First-principles data

At the HSE06 level, an In atom (bonded to 1 H at 1.80 Å and 4 O at 2.11 to 2.17 Å; bonded to the added H; 1.8 Å into the amorphous InGaZn4O7 from the interface) at an O vacancy with added 2 H (charge +2; 1.4 Å into the amorphous InGaZn4O7 from the interface) in a stack of amorphous HfO2 on amorphous InGaZn4O7 (remark: one small model of the interface; includes a wider rearrangement of the stack; atoms move off their sites) shows an indium partial atomic charge (IAO scheme, ground state) of 0.85 e. At the HSE06 level, an In atom (bonded to 5 O at 2.11 to 2.47 Å and 1 N at 2.17 Å; bonded to the added N; 0.6 Å into the amorphous Al2O3 from the interface) at an O vacancy with added N (charge +4; spin moment 1 μB; 1.5 Å into the amorphous Al2O3 from the interface) in a stack of a-Al₂O₃ on a-InGaZnO₄ (remark: one small model of the interface; includes a wider rearrangement of the stack; an unsure alignment; atoms move off their sites) shows an indium partial atomic charge (IAO scheme, ground state) of 1.28 e.